{"formula": "iridium", "sg": "#225", "case": "cleavage fracture on a (111) plane decorated with Ga_Ir substitutional defects, 3.91 Ga atoms/nm² (1 per 4 primitive surface cells), charge-neutral supercell, cleaved between atomic layers 2.22 Å apart", "xc": "r2SCAN meta-GGA", "unrelaxed W_sep at large separation [J/m2]": 4.837}
{"formula": "ZnSe (F-43m) with I on 3.12% of the Se sites (6.9×10²⁰ cm⁻³)", "case": "periodic array of neutral dopants, at the undoped r2SCAN lattice", "xc": "r2SCAN meta-GGA", "remark": "not checked against measurements", "SOC-induced change in E_F − E_CBM (undoped host, rigid-band approximation, same electron concentration) [eV]": 0.002}
{"formula": "clean surface of amorphous Al₂O₃", "case": "ligand transfer O* + Hacnac → O-H* + acnac* (acnac = 4-iminopent-2-en-2-olate), which hands acnac to a top Al atom (originally bonded to 3 O), A = 1.11 nm² per surface cell", "xc": "RPBE//r²SCAN+rVV10", "remark": "not checked against measurements; one patch of a glass that a learned potential made", "adsorption energy E_ads prior to reaction, with negative values for exothermic adsorption [eV]": -0.80, "ΔE from the separated reactants to the product [eV]": -1.32, "E_product − E_reactants, with the surface in its lowest-energy form found [eV]": -0.90}
{"formula": "Dy2O3", "sg": "Ia-3", "case": "Se on O's site", "xc": "r²SCAN with HSE06 band edges", "remark": "a further charge may be stable; the carriers may be the host's own; a charge may not be stable", "most positive thermodynamically stable charge state [e]": 6}
{"formula": "indium monoarsenide", "sg": "#216", "case": "under (111)[112̄] shear, all other stress components relaxed", "xc": "r2SCAN meta-GGA", "elastic strain energy per atom at a shear strain of 21% [meV per atom]": 69.8, "elastic strain energy per atom at a shear strain of 24.5% [meV per atom]": 90.8, "elastic strain energy per atom at a shear strain of 28% [meV per atom]": 113.4, "elastic strain energy per atom at a shear strain of 31.5% [meV per atom]": 137.1, "elastic strain energy per atom at a shear strain of 35% [meV per atom]": 161.6, "elastic strain energy per atom at a shear strain of 38.5% [meV per atom]": 186.5}
{"formula": "TiAl3", "sg": "I4/mmm", "case": "Sc migration by the vacancy mechanism, on Al's site, paired with a vacancy of Al", "xc": "r2SCAN meta-GGA", "Sc magnetic moment at the saddle point [Bohr magnetons]": 0.23, "relaxation volume ΔV_rel at the transition state [Å³]": 7.8, "d_min(Sc-Al) at the TS [Å]": 2.75, "d_min(Sc-Ti) at the TS [Å]": 2.83}
{"formula": "Si", "sg": "Fd-3m", "case": "Hf on Si's site at the perfect 60° dislocation, Burgers vector 1/2⟨110⟩, line along ⟨110⟩, glide plane (111), core structure: glide set, with a 5/7 ring and its core atoms paired along the line, one defect per 15.4 Å of line", "xc": "HSE06 on r²SCAN geometries", "remark": "not checked against measurements", "thermodynamically stable defect charge state at the core, midgap Fermi level [e]": 0.00, "lowest-formation-energy charge state in the bulk crystal, E_F at midgap [e]": 0.00, "charge transition level ε(+1/0) at the dislocation core, relative to the bulk VBM [eV]": 0.31}
{"formula": "F_O in amorphous In-Ga-Zn-O (In:Ga:Zn = 2:3:1)", "case": "on a fourfold O site with Ga (1.86, 2.06 Å) and In (2.20, 2.23 Å) neighbors in the pristine host, Fermi energy at the conduction band edge, with respect to ½F₂ and ½O₂", "xc": "HSE06 hybrid DFT", "remark": "a learned potential made the glass; not checked against measurements; one site in one model", "E_form, charge state +1 [eV]": -0.02}
{"formula": "Hf₀.₂₅Zr₀.₇₅O₂:Si (Pca2₁, Si on 3.12% of cation sites)", "case": "no applied stress, one SQS realization with cell contents Zr₂₄Hf₇SiO₆₄", "xc": "HSE06 hybrid DFT", "remark": "not checked against measurements", "bulk modulus K (VRH) [GPa]": 191, "arithmetic mean of the Voigt and Reuss shear moduli [GPa]": 97}
{"formula": "bimolecular gas-phase exchange RhCl(CO)₂ + BBr₃ → RhBr(CO)₂ + BBr₂Cl", "xc": "PBE0-D3(BJ)//ωB97X-D3(BJ)", "remark": "not checked against measurements", "H(products) − H(reactants) at 298 K [kJ/mol]": -29.4}
{"formula": "the gas-phase reaction [Zr(vinyl)4]2 → 2 Zr(vinyl)4", "xc": "a collision-limit estimate on PBE0-D3(BJ)", "remark": "not checked against measurements; at the collision or kT/h limit", "log₁₀ of the upper-bound high-pressure-limit rate coefficient in s⁻¹ at 300 °C": 13.1}
{"formula": "transfer of one hydrogen atom from (CH₃)₃CNH₂* to the surface, leaving CH₃C(CH₂)(CH₃)NH₂*, on Mo(110) initially covered with 2.3 Cp rings/nm²", "case": "lateral cell area: 1.75 nm²", "xc": "harmonic transition-state theory on r²SCAN+rVV10//rev-vdW-DF2", "remark": "the same calculation in rev-vdW-DF2 missed its lab check on clean surfaces' barriers; any barrier to entering the layer is left out; may be too fast, as any rise to the separated fragments isn't counted", "log10(s_r) at 300 °C, with s_r the reactive sticking coefficient without blocking by the layer": -0.7}
{"formula": "Si dangling bond back-bonded to two C and one O near the SiO₂/3C-SiC(001) interface", "case": "0.7 Å into the 3C-SiC from interface 1, total charge 0, reaction: Si• + H2 → Si-H + H", "xc": "r²SCAN+rVV10", "remark": "one path at one site in one model; the same calculation in HSE06 missed its lab check", "E_IS − E(DB⁰) − E(H₂, gas) [eV]": 0.14, "transition-state energy, E_TS, with the bare neutral dangling bond and H₂ in the gas phase as the energy zero [eV]": 0.83, "total-energy change from separated reactants to separated products [eV]": 0.86}
{"formula": "amorphous indium gallium oxide with an atomic In:Ga ratio of 3:1", "case": "O atom (bonded to 2 In and 2 Ga; 2.70 Å from the defect) at interstitial H (charge -1; as H on metal; nearest metals Ga at 1.6 Å, Ga at 2.9 Å, In at 2.9 Å, In at 3.0 Å and Ga at 3.2 Å)", "xc": "HSE06 on r²SCAN geometries", "remark": "such values missed their lab check; a learned potential made the glass; usually not the lowest form at this charge", "C_Q (e²qQ/h) of ¹⁷O [MHz]": -3.01}
{"formula": "rhodium monosilicide", "sg": "#62", "case": "Cd interstitial defect (Cdᵢ)", "xc": "PBEsol on r²SCAN geometries", "remark": "not checked against measurements; it pushes an atom of Rh off its site", "heat of solution of Cd from bulk cadmium [eV]": 4.23}
{"formula": "an In dangling bond (backed by two P and one O) near the interface of Al2O3 on In-terminated InP(001)", "case": "0.4 Å into the InP from interface 2, the lower cation-terminated (001) face of InP against Al2O3, total charge 0, reaction: In-H + H′2 → In-H′ + HH′", "xc": "HISS", "remark": "one path at one site in one model; not checked against measurements", "energy of the initial state with respect to a lone neutral passivated site and a free H₂ molecule [eV]": 0.11, "transition-state energy E_TS referenced to the isolated neutral passivated dangling bond and H₂(g) [eV]": 0.89}
{"formula": "clean (001) face of TiSi₂ in the C54 structure", "case": "C atom (in C9H24N3Ti; bonded to 3 H and N; C-N 1.44 Å) of reacted Ti(NEtMe)4 (split into C9H24N3Ti (on Si and Ti) and C3H8N (on Ti)), adsorption density 0.64 nm⁻²", "xc": "r²SCAN on r²SCAN+rVV10 geometries", "remark": "the thin slab distorts; the surface is metastable, as it has a lower form; other products may be lower", "C Bader charge (ground state) [e]": 0.34, "Bader charge of C with the core hole (hole charge included) [e]": -0.78, "adsorbate Bader electron gain in the core-hole state (overstates charge transfer)": 0.56}
{"formula": "aqueous cleavage of the Si-Si bond of Si(OH)3-SiH2PH2 (a cluster model of phosphorus-doped silicon) by F⁻", "case": "associative pathway, 3 additional explicit waters, etchant concentration 1 mol/L", "xc": "r²SCAN-D4/SMD//B3LYP-D4", "remark": "this method missed its lab check; the change with temperature is unreliable", "base-10 logarithm of the per-bond Eyring rate in s⁻¹ at 80 °C and an etchant concentration of 1 mol L⁻¹": 4.7}
{"formula": "freestanding WS₂ monolayer with adsorbed CHF₃", "case": "associative (non-dissociative) adsorption at 0.72 nm⁻²", "xc": "HSE06-D3//r²SCAN+rVV10", "remark": "not checked against measurements", "E_ad (negative values indicate attraction to the surface) [eV]": -0.21}
{"formula": "the reaction H2O* → OH* + H* on Ru(10-15) precovered with 1.8 PhEt per nm²", "case": "1.69 nm² cell, PhEt: ethylbenzene", "xc": "harmonic transition-state theory on optB88-vdW//rev-vdW-DF2", "remark": "the same calculation in rev-vdW-DF2 missed its lab check on clean surfaces' barriers; any barrier to entering the layer is left out", "log10(s_r) at 300 °C, with s_r the reactive sticking coefficient without blocking by the layer": -1.9}
{"formula": "amorphous gallium zinc oxide with an atomic Ga:Zn ratio of 1:2", "case": "Zn atom (bonded to 4 O; 3.92 Å from the defect) at an O vacancy with one H 4.0 Å away (charge -1; as H on metal; the missing O was bonded to 1 Ga and 2 Zn; the metals nearest to the vacant site are Zn at 1.4 Å, Zn at 1.7 Å, Ga at 2.1 Å, Ga at 3.1 Å and Zn at 3.2 Å)", "xc": "r2SCAN meta-GGA", "remark": "not checked against measurements; a learned potential made the glass; metals trap two of the electrons, and in HSE06 such forms are almost never as stable as charge +1; without the cell's charged background, about 0.2 eV higher per unit of positive charge; with the core hole its sign may differ", "initial-state contribution to the Zn 1s binding energy shift from the average over Zn atoms in the defect-free film [eV]": -0.26, "initial-state Zn 1s core-level binding energy shift relative to the same atom in the defect-free structure [eV]": -0.10}
{"formula": "clean (010) surface of β-Ga₂O₃", "case": "C atom (in CHO2; bonded to H and 2 O) of reacted HCOOH (split into CHO2 (on Ga) and H (on O)), adsorption density 0.73 nm⁻²", "xc": "PBEsol ΔSCF on r²SCAN+rVV10 geometries", "remark": "not checked against measurements; the surface is metastable, as it has a lower form; other products may be lower; less sure, as electrons probably drifted into a level that the hole pulls down", "C 1s CLS (ref. C bonded to H and 2 O in HCOOH gas) [eV]": -0.75}
{"formula": "hydroxylated monoclinic HfO2(-111), with 2.3 terminal OH, 2.3 bridging OH and 2.3 H2O per nm²", "case": "surface Hf atom (bonded to 6 O; 2.3 Å below the adsorbate-free surface's top heavy atom) beside intact adsorbed Hf(NEtMe)4, coverage 0.76 per nm²", "xc": "r²SCAN+rVV10", "remark": "at best metastable, as a reacted form is lower; a bond of the surface opens", "minimum bond distance r_min(Hf–O) [Å]": 1.97, "longest Hf-O bond distance [Å]": 2.26}
{"formula": "amorphous InGaZnO_x (In/Ga/Zn molar ratio 4/1/1)", "case": "Ga atom (with a share of the trapped electrons; neighbours O at 1.85, 1.87 and 1.90 Å; nearest metal In at 2.79 Å; 1.66 Å from the defect) at an O vacancy with one H 3.7 Å away (charge -1; as H on metal; the missing O was bonded to 4 In; the metals nearest to the vacant site are Ga at 1.7 Å, In at 1.7 Å, In at 1.8 Å, In at 3.2 Å and Zn at 3.6 Å)", "xc": "r2SCAN meta-GGA", "remark": "such values missed their lab check; a learned potential made the glass; it may ionize in a larger cell; metals trap two of the electrons, and in HSE06 such forms are almost never as stable as charge +1; the sign means little, as η is near 1", "⁷¹Ga quadrupolar coupling constant C_Q [MHz]": 9.7, "electric field gradient asymmetry parameter": 0.83}